Calculated properties

Compound & Symmetry & Case & Theory & Remark & Result \\
\hline
Zr$_{2}$Sn$_{3}$Se$_{10}$ (zirconium tin selenide) & C2/m & - & r2SCAN+D3(BJ) & - & shortest distance from Zr to its first shell of neighbours 2.642 Å; longest distance from Zr to its first shell of neighbours 2.779 Å \\
Ba2YZrO6 & C2/m & - & r²SCAN & - & shortest distance from Zr to its first shell of neighbours 2.098 Å; longest distance from Zr to its first shell of neighbours 2.101 Å \\
Hf2ZrTiSi4 & Pm & - & r²SCAN & - & shortest distance from Zr to its first shell of neighbours 2.714 Å; longest distance from Zr to its first shell of neighbours 2.890 Å \\
HfZrSe$_{2}$Te$_{2}$ & P2/m & - & r2SCAN+rVV10 & - & shortest distance from Zr to its first shell of neighbours 2.701 Å; longest distance from Zr to its first shell of neighbours 2.898 Å \\
ZrTe2 & P63mc & +1.2% uniaxial strain along [11-20] & r2SCAN+D3(BJ) & doubtful: the cell may not be fully relaxed & shortest distance from Zr to its first shell of neighbours 2.897 Å; longest distance from Zr to its first shell of neighbours 2.914 Å \\
Zr$_{2}$HfS$_{2}$Te$_{4}$ & Cm & - & r2SCAN+D3(BJ) & - & shortest distance from Zr to its first shell of neighbours 2.540 Å; longest distance from Zr to its first shell of neighbours 2.914 Å \\
HfZrTi2Si8 & Pm & - & r²SCAN & - & shortest distance from Zr to its first shell of neighbours 2.689 Å; longest distance from Zr to its first shell of neighbours 2.882 Å \\
Zr-Ir-Ni-Sn compound ZrIrNiSn & R3m & - & PBEsol & doubtful: the cells may differ in a second way, such as a distortion that only some of them made, so their differences needn't come from the stated change & shortest distance from Zr to its first shell of neighbours 2.741 Å \\
monoclinic ZrO2 & P21/c & - & HSE06 & - & shortest distance from Zr to its first shell of neighbours 2.049 Å; longest distance from Zr to its first shell of neighbours 2.265 Å \\